Computed values

Cu₂FeGa (P4/mmm) by r2SCAN + SOC => magnetic anisotropy constant 0.38 MJ/m³, magnetic anisotropy energy 0.12 meV per magnetic atom
AuGeSiP₃ (Cm) by r2SCAN => rms displacement at 298 K (Si, a) 0.080 Å, rms displacement at 298 K (Si, b) 0.086 Å, rms displacement at 298 K (Si, c) 0.083 Å, rms displacement at 298 K (P, a) 0.082 Å, rms displacement at 298 K (P, b) 0.093 Å, rms displacement at 298 K (P, c) 0.083 Å
ScAuGa2 (P4/mmm) by r2SCAN => field gradient Vzz (Au) 3.66 ×10²¹ V/m², field gradient's asymmetry (Au) 0.00
BiB3O6 (Pca21), electrons by r2SCAN + SOC => Seebeck coefficient at 600 K (doping 1e+18 per cm³) -680 μV/K, Seebeck coefficient at 600 K (doping 1e+19 per cm³) -482 μV/K, Seebeck coefficient at 600 K (doping 1e+20 per cm³) -285 μV/K, Seebeck coefficient at 600 K (doping 1e+21 per cm³) -109 μV/K
Sr₂AuGa₃ (Pmm2) by r2SCAN => field gradient Vzz (Au) 38.0 ×10²¹ V/m², field gradient's asymmetry (Au) 0.56, quadrupole coupling size (Au) 502 MHz, highest NQR line (Au) 264 MHz
ErBi2O4Cl (P4/mmm), Sn on Bi's site, in the growth that favours it most by r2SCAN with HSE06 band edges => formation energy with Fermi level at valence band top (charge +1) -0.09 eV
CaSbAs (Cmcm) by r2SCAN+rVV10 => daylight through a 10 nm film 41 %
CaLa₂Ru (R3m) by r2SCAN => states at the Fermi level per eV per atom of its element (Ca 3d) 0.50, states at the Fermi level per eV per atom of its element (La 5d) 0.53, states at the Fermi level per eV per atom of its element (La 4f) 0.036, states at the Fermi level per eV per atom of its element (Ru 4d) 0.13
MnPt₄CuGa₂ (P4/mmm) by r2SCAN => field gradient Vzz (Pt) -12.1 ×10²¹ V/m², field gradient's asymmetry (Pt) 0.47
Na6OsO6 (R-3) by r2SCAN => quadrupole coupling size (Os) 439 MHz, highest NQR line (Os) 220 MHz
LaYIr₂Ga₄ (Amm2) by r2SCAN => field gradient's asymmetry (La) 0.51
Ti2IrTe6 (C2/m) by r2SCAN+rVV10 => field gradient Vzz (Ir) 10.3 ×10²¹ V/m², field gradient's asymmetry (Ir) 0.17
Ba₂NdSbO₆ (R3̄), substitutional lanthanum on the barium site (LaBa), in the growth regime where the defect forms most readily by r2SCAN with HSE06 band edges => formation energy with Fermi level in mid gap 0.62 eV
ScIr₃B₃ (P6₃/m) by r2SCAN => quadrupole coupling size (Ir) 317 MHz, highest NQR line (Ir) 160 MHz
Cu on AlGaSb2(001) by r2SCAN with HSE06 band edges (remark: this method failed a lab check: a barrier's change between two contacts on one III–V crystal; this method failed a lab check: a barrier's change between two nitrides or other such compounds on Si or Ge) => electron barrier 0.44 eV, hole barrier 0.41 eV
Pm-3m ScAl3(110) on I-43d Sc4C3(110) by r2SCAN+rVV10 => interface dipole 0.85 eV